With LAK, we obtain for Ta$_2$C$_3$ (Pnma) a density of states within about 0.4 eV of the Fermi energy of 0.205 states/eV per atom.
With PBE+U, we obtain for MnFeTi4O8 (F-43m) a density of states within about 0.4 eV of the Fermi energy of 0.618 states/eV per atom, a spin polarization P close to the Fermi level of -35.67 % and a maximum local spin moment of 4.413 μB.